Relaxed structures from a DFT study of Hf on Al's site next to a vacancy of Al in AlN (P63mc)

They can include metastable forms, forms that only their symmetry keeps from distorting, and reference structures, such as a clean host or a free molecule. Many lattices were held, and may come from another functional. Learned potentials proposed many of the starting structures, and made any amorphous part.

A supercell with the defect (78 Al, 1 Hf and 80 N atoms, charge -1, net moment 1 μB), relaxed in HSE06:
159
Lattice="-12.4285 0 0 6.2142 -5.3817 9.9579 -1.5536 13.4542 0" pbc="T T T"
Al -7.753 4.501 0.01
Al -4.669 4.482 0.009
Al -1.57 4.507 0.003
Al -12.427 7.165 0.01
Al -9.301 7.151 0.012
Al -6.211 7.174 0.015
Al -3.132 7.15 0.024
Al -10.832 9.798 0.019
Al -1.598 9.79 0.039
Al -7.754 9.854 0.013
Al -4.673 9.866 0.022
Al -9.275 12.545 0.001
Al -6.22 12.558 0.004
N -10.854 -0.887 1.839
N -7.763 -0.898 1.895
N -4.672 -0.892 1.907
N -1.592 -0.879 1.916
N -9.316 1.805 1.884
N -6.219 1.793 1.89
N -3.118 1.804 1.897
N -0.007 1.807 1.896
N -10.876 4.484 1.888
N -7.764 4.496 1.913
N -4.666 4.49 1.912
N -1.557 4.488 1.901
N -9.31 7.165 1.907
N -6.213 7.174 1.914
N -3.121 7.156 1.926
N 0.005 7.163 1.902
N -1.555 9.808 1.94
N -10.869 9.851 1.905
N -7.76 9.859 1.915
N -4.668 9.859 1.928
Al -1.559 11.655 2.389
Al -10.875 0.895 2.457
Al -7.772 0.898 2.481
Al -4.664 0.901 2.487
Al -1.562 0.903 2.482
Al -9.325 3.594 2.481
Al -6.215 3.584 2.486
Al -3.109 3.592 2.489
Al 0.001 3.596 2.492
Al -10.866 6.274 2.499
Al -7.757 6.29 2.536
Al -4.678 6.279 2.538
Al -1.551 6.278 2.5
Al -9.314 8.96 2.506
Al -6.215 8.956 2.536
Al -3.116 8.955 2.515
Al 0.008 8.953 2.512
Al -10.879 11.66 2.469
Al -7.768 11.658 2.495
Al -4.671 11.664 2.497
N 0.004 -1.794 4.341
N -9.322 -1.793 4.374
N -6.217 -1.783 4.39
N -3.113 -1.787 4.392
N -7.771 0.905 4.383
N -4.662 0.904 4.389
N -1.551 0.907 4.384
N 1.554 0.899 4.366
N -9.328 3.589 4.372
N -6.211 3.584 4.377
N -3.101 3.588 4.387
N 0.003 3.591 4.389
N -7.751 6.289 4.436
N -4.674 6.281 4.444
N -1.543 6.277 4.39
N 1.557 6.268 4.377
N -9.316 8.975 4.381
N -6.217 8.957 4.443
N -3.108 8.967 4.405
N 0.013 8.963 4.405
Al -1.541 -0.897 4.949
Al -7.772 4.494 4.942
Al -7.776 -0.892 4.972
Al -4.662 -0.893 4.979
Al 1.548 -0.9 4.951
Al -9.328 1.799 4.97
Al -6.217 1.797 4.979
Al -3.103 1.794 4.975
Al 0.004 1.797 4.968
Al -4.659 4.473 4.974
Al -1.548 4.487 4.981
Al 1.557 4.493 4.985
Al -3.092 7.175 4.985
Al 0.02 7.168 5
Al -7.781 9.872 4.981
Al -4.655 9.875 4.983
Al -1.544 9.873 4.963
Al 1.567 9.863 4.994
Al -9.323 7.177 5.058
Al -6.231 7.17 5.167
N -7.769 4.214 6.807
N 0.009 -3.58 6.872
N -6.23 -3.548 6.867
N -3.066 -3.526 6.869
N 3.101 -3.546 6.889
N -7.777 -0.873 6.873
N -4.659 -0.887 6.88
N -1.534 -0.881 6.859
N 1.547 -0.888 6.861
N -6.207 1.789 6.883
N -3.098 1.785 6.875
N 0.005 1.8 6.871
N 3.092 1.79 6.873
N -4.634 4.454 6.868
N -1.548 4.476 6.883
N 1.543 4.484 6.884
N -3.036 7.177 6.87
N -0.014 7.169 6.888
N 2.962 7.259 6.85
N -6.039 7.268 7.055
Al -4.563 6.255 7.411
Al -3.1 8.971 7.448
Al -6.198 9.064 7.405
Al -6.228 -1.772 7.461
Al -3.086 -1.757 7.46
Al 0.005 -1.792 7.458
Al 3.101 -1.777 7.465
Al -7.776 0.914 7.469
Al -4.652 0.898 7.469
Al -1.539 0.899 7.461
Al 1.544 0.892 7.465
Al -6.16 3.576 7.503
Al -3.084 3.57 7.474
Al 0.003 3.589 7.475
Al 3.048 3.575 7.508
Al -1.523 6.272 7.478
Al 1.581 6.301 7.471
Al 3.107 8.941 7.459
Al 0.016 8.966 7.453
N -4.685 -4.277 9.316
N -4.5 6.153 9.32
N -1.567 -4.493 9.36
N 1.548 -4.484 9.366
N 4.656 -4.473 9.381
N -0.002 -1.796 9.368
N 3.099 -1.779 9.372
N -6.238 -1.739 9.362
N -3.088 -1.747 9.364
N -4.655 0.905 9.368
N -1.537 0.895 9.363
N 1.541 0.883 9.369
N 4.649 0.913 9.374
N -3.075 3.545 9.373
N 3.066 3.539 9.391
N -6.207 3.58 9.387
N 0.002 3.576 9.376
N -1.531 6.262 9.379
N 1.502 6.262 9.383
N 4.49 6.153 9.582
Hf -6.279 7.137 9.582
Al -0.003 -3.592 9.946
Al 3.1 -3.581 9.949
Al -3.091 -3.532 9.946
Al 3.037 7.165 9.949
Al -6.259 -3.519 9.956
Al -4.663 -0.886 9.95
